Computed values

With DFT-PBEsol, we obtain for Hf$_2$Ti$_3$N$_5$ (hafnium titanium nitride) (R$\bar{3}$m) (ε = +2% along [0001], all other strain components zero) an average distance from each atom to its closest neighbor of 2.167 angstrom, a shortest Ti–neighbor distance in the first coordination shell of 2.133 angstrom and a first-shell Ti bond distance (max.) of 2.179 angstrom.

With DFT-PBE, we obtain for a sheet of MoSe2 (on the lattice of MoS2) an average distance from each atom to its closest neighbor of 2.517 angstrom, a thickness d from the bottommost to the topmost atom of 3.438 angstrom and an average distance from the Se site to its 3 nearest neighbors of 2.517 angstrom.

With rVV10, we obtain for h-BN (P6$_3$/mmc) (+2.4% (0001) biaxial strain, out-of-plane dimension fixed) an average distance from each atom to its closest neighbor of 1.489 angstrom, a shortest B–neighbor distance in the first coordination shell of 1.489 angstrom and a first-shell B bond distance (max.) of 1.489 angstrom.

With DFT-PBE, we obtain for Pt$_4$Ni$_4$GeSi$_7$ (Pm) (-3.6% (001) biaxial strain, out-of-plane dimension fixed) an average distance from each atom to its closest neighbor of 2.318 angstrom, a shortest Ge–neighbor distance in the first coordination shell of 2.351 angstrom and a first-shell Ge bond distance (max.) of 2.625 angstrom.

With DFT-PBEsol, we obtain for InAuS3 (Cc) (+1.5% biaxial strain in the (001) plane, other dimensions held) an average distance from each atom to its closest neighbor of 2.399 angstrom, a shortest S–neighbor distance in the first coordination shell of 2.344 angstrom and a first-shell S bond distance (max.) of 2.654 angstrom.

With DFT-PBE, we obtain for Ti$_2$CN (R$\bar{3}$m) (ε = +2.4% along [1$\bar{1}$00], all other strain components zero) an average distance from each atom to its closest neighbor of 2.152 angstrom, a shortest Ti–neighbor distance in the first coordination shell of 2.150 angstrom and a first-shell Ti bond distance (max.) of 2.191 angstrom.

With DFT-PBEsol, we obtain for GeBiSbS$_4$ (I$\bar{4}$m2) (with the lattice vectors of GeBiSbSe$_4$) an average distance from each atom to its closest neighbor of 2.783 angstrom and an avg. 1NN shell distance (S site) of 2.835 angstrom.

Calculations on a two-dimensional (2D) nanosheet of NbWSe$_3$S (both in-plane lattice constants changed by +3.2%) with DFT-PBEsol yield an average distance from each atom to its closest neighbor of 2.499 angstrom, a thickness d from the bottommost to the topmost atom of 3.337 angstrom, a shortest S–neighbor distance in the first coordination shell of 2.423 angstrom and a first-shell S bond distance (max.) of 2.474 angstrom.

With DFT-PBE, we obtain for NbMo (Cmmm) (+1.8% shear strain between [010] and [001]) an average distance from each atom to its closest neighbor of 2.781 angstrom, a shortest Nb–neighbor distance in the first coordination shell of 2.781 angstrom and a first-shell Nb bond distance (max.) of 2.811 angstrom.

With DFT-PBEsol, we obtain for Ga$_3$AlAs$_3$Sb (P3m1) (+2.4% (10$\bar{1}$0) biaxial strain, out-of-plane dimension fixed) an average distance from each atom to its closest neighbor of 2.523 angstrom, a shortest Ga–neighbor distance in the first coordination shell of 2.507 angstrom and a first-shell Ga bond distance (max.) of 2.704 angstrom.

With DFT-PBE, we obtain for Al$_2$PAs (P3m1) (+3.6% (0001) biaxial strain, out-of-plane dimension fixed) an average distance from each atom to its closest neighbor of 2.459 angstrom, a shortest Al–neighbor distance in the first coordination shell of 2.420 angstrom and a first-shell Al bond distance (max.) of 2.517 angstrom.

Calculations on Ge$_2$Si$_3$O$_{10}$ (C2) (+1% (001) biaxial strain, out-of-plane dimension fixed) with DFT-PBE yield an average distance from each atom to its closest neighbor of 1.659 angstrom, a shortest Si–neighbor distance in the first coordination shell of 1.623 angstrom and a first-shell Si bond distance (max.) of 1.646 angstrom.

Calculations on HfTiO$_4$ (hafnium titanium oxide) (C2/m) (+4.5% shear, axes [010] and [001]) with DFT-PBE (remark: doubtful: the cells may differ in a second way, such as a distortion that only some of them made, so their differences needn't come from the stated change) yield an average distance from each atom to its closest neighbor of 1.958 angstrom, a shortest Ti–neighbor distance in the first coordination shell of 1.888 angstrom and a first-shell Ti bond distance (max.) of 2.178 angstrom.

Calculations on PtPdGeSi (Pmn2$_1$) (ε = +2% along [001], all other strain components zero) with DFT-PBEsol yield an average distance from each atom to its closest neighbor of 2.454 angstrom, a shortest Pd–neighbor distance in the first coordination shell of 2.485 angstrom and a first-shell Pd bond distance (max.) of 3.070 angstrom.

With DFT-r2SCAN, we obtain for KWN$_2$F (P4/mmm) (with the lattice vectors of RbWN$_2$F) an average distance from each atom to its closest neighbor of 2.186 angstrom and an average distance from the K site to its 12 nearest neighbors of 2.902 angstrom.

Calculations on ScGaO$_3$ (scandium gallium oxide) (Cm) (with the lattice vectors of InGaO$_3$) with DFT-PBE yield an average distance from each atom to its closest neighbor of 1.976 angstrom and an avg. 1NN shell distance (Sc site) of 2.100 angstrom.

With DFT-PBEsol, we obtain for RuCo$_3$ intermetallic (R$\bar{3}$m) (-3% (0001) biaxial strain, out-of-plane dimension fixed) an average distance from each atom to its closest neighbor of 2.420 angstrom, a shortest Co–neighbor distance in the first coordination shell of 2.407 angstrom and a first-shell Co bond distance (max.) of 2.530 angstrom.

Calculations on Cu (Fm$\bar{3}$m) with DFT-PBE yield an average distance from each atom to its closest neighbor of 2.568 angstrom, a unit-cell edge length a of 3.632 angstrom and an average distance from the Cu site to its 12 nearest neighbors of 2.568 angstrom. In experiments on it, a = 3.62 Å (fcc).

With DFT-r2SCAN, we obtain for InBBi$_2$ (R3m) (with the lattice vectors of InBSb$_2$) an average distance from each atom to its closest neighbor of 2.457 angstrom and an avg. 1NN shell distance (Bi site) of 2.429 angstrom.

With DFT-PBEsol, we obtain for CoFe intermetallic (P$\bar{3}$m1) (-1.5% (10$\bar{1}$0) biaxial strain, out-of-plane dimension fixed) (remark: doubtful) an average distance from each atom to its closest neighbor of 2.371 angstrom, a shortest Co–neighbor distance in the first coordination shell of 2.398 angstrom and a first-shell Co bond distance (max.) of 2.442 angstrom.

With DFT-PBEsol, we obtain for Al$_5$P$_4$As (I$\bar{4}$) (-3% (001) biaxial strain, out-of-plane dimension fixed) an average distance from each atom to its closest neighbor of 2.330 angstrom, a shortest P–neighbor distance in the first coordination shell of 2.322 angstrom and a first-shell P bond distance (max.) of 2.327 angstrom.

Calculations on a two-dimensional (2D) nanosheet of Sn$_3$Se$_5$S (both in-plane lattice constants changed by -1%) with DFT-PBE yield an average distance from each atom to its closest neighbor of 2.672 angstrom, a thickness d from the bottommost to the topmost atom of 3.229 angstrom, a shortest Se–neighbor distance in the first coordination shell of 2.715 angstrom and a first-shell Se bond distance (max.) of 2.733 angstrom.

Calculations on AgBiOTe (P4/nmm) (+2.25% shear, axes [100] and [001]) with DFT-PBEsol yield an average distance from each atom to its closest neighbor of 2.599 angstrom, a shortest O–neighbor distance in the first coordination shell of 2.355 angstrom and a first-shell O bond distance (max.) of 2.372 angstrom.

Calculations on GeSi$_3$C$_4$ (P3m1) (with the lattice vectors of PbSi$_3$C$_4$) with DFT-PBEsol yield an average distance from each atom to its closest neighbor of 1.974 angstrom and an average distance from the Ge site to its 4 nearest neighbors of 2.031 angstrom.